Calculated properties

1. fivefold site of GaF3(01-12), reaction Ga(SCH3)3* → Ga vacancy + Ga(SCH3)3(g) at a top Ga atom (originally bonded to 5 F), surface area of 2.01 nm² per cell: RPBE//r²SCAN+rVV10 (remark: not checked against measurements; a state may be metastable) etch product desorption energy 1.08 eV
2. fluorinated m-HfO2(-111), F areal density 18.3 × 10¹⁴ cm⁻², reaction Hf(dmae)* + 3 F* → Hf vacancy + HfF3(dmae)(g) (dmae = 2-dimethylaminoethoxide) at a top Hf atom (originally bonded to 6 F; already out on the surface, 6.3 Å from its lattice site), after surface restructuring, in a cell of 1.31 nm²: ωB97M-V//r²SCAN+rVV10 (remark: not checked against measurements; the surface has many rebuilt forms, and lower ones may exist; the surface is metastable, as it has a lower form) etch product desorption energy 3.08 eV
3. α-AlF3(01-12), six-coordinated site, reaction AlBr3* → Al vacancy + AlBr3(g) at a top Al atom (originally bonded to 6 F), surface area of 1.92 nm² per cell: RPBE//r²SCAN+rVV10 (remark: not checked against measurements; a state may be metastable) etch product desorption energy 0.69 eV
4. (-111) face of β-ZrF4, reaction Zr(NMe2)3* + F* → Zr vacancy + ZrF(NMe2)3(g) at a top Zr atom (originally bonded to 6 F), surface area of 1.80 nm² per cell: r²SCAN+rVV10 (remark: not checked against measurements; a state may be metastable) etch product desorption energy 2.79 eV
5. BaF2(111), reaction Ba(C2H5)* + F* → Ba vacancy + BaF(C2H5)(g) at a top Ba atom (originally bonded to 7 F), 1.48 nm² cell: HSE06-D3(BJ)//r²SCAN+rVV10 (remark: not checked against measurements) etch product desorption energy 5.60 eV